First-principles data

crystal  symmetry  method  interband ε2 (3 eV)  interband ε2 (5 eV)
monoclinic AuSbAs2  C2/m  DFT (r2SCAN)  15  6.1
hexagonal Ga2CuZr6  P-62m  DFT (r2SCAN)  12  9.6